Computed values

The (001) surface of HfZrO₄ (P2₁, no. 4) (10.4 Å film) was studied in DFT (PBEsol), where its average nearest-neighbor distance ⟨d_NN⟩ equals 2.031 Å, its height difference between the highest and lowest nuclei in the film equals 9.688 Å and its closest atom–atom distance equals 1.918 Å.
Within DFT (PBE), cubic Na₃SbSe₄ is found to have a theoretical electronic band gap of 1.0 eV.